Calculations on InAl3Sb2As2 in P1 with DFT (r2SCAN) yield a direction-averaged hole mass mh (harmonic mean) of 0.191 m₀ and an energy relative to the composition-weighted average of InAl3Sb4 and InAl3As4 in their Cm forms of 34.64 meV per atom.
With HSE06+D3(BJ), we obtain for an iodine substitutional on tellurium (next to 1 Mo and 2 Ta) in TaMo3Se6Te2 in P1 (1-in-4 replacement) a DOS within ~0.4 eV of EF of 0.167 states/eV per atom.